We ran transition-state theory on r2SCAN+rVV10 on one Ar atom in amorphous SiO₂ structure of typical density obtained via bond-switching moves (at one cell's bottleneck, in a ring of 7 Si and 7 O atoms, centred 2.22 Å from the nearest atom of the undisturbed glass, closest contact Ar to O 2.62 Å) (remark: this method missed its lab check on average over such films; the glass is a bond-switching model; uncertain by an order of magnitude or more; this model of silica is too open, and so too permeable) and found that its log10 of the permeability in mol/(m s Pa) (that cell's, dilute gas, 25 °C) is -36.9, its log10 of the permeability in mol/(m s Pa) (that cell's, dilute gas, 200 °C) is -28.5, its log10 of the permeability in mol/(m s Pa) (that cell's, dilute gas, 400 °C) is -24.3 and its log10 of the permeability in mol/(m s Pa) (that cell's, dilute gas, 900 °C) is -20.0.